DFT results

Formula  Space group  Method  Result
ordered Ti$_2$Mg$_{0.75}$Cd$_{0.25}$  C2/m  PET-MAD-S 1.6 (machine-learned potential)  bulk elastic modulus 79 GPa
cubic Laves phase TiCo$_2$  -  TM  density of states within about 0.4 eV of the Fermi energy 1.393 states/eV per atom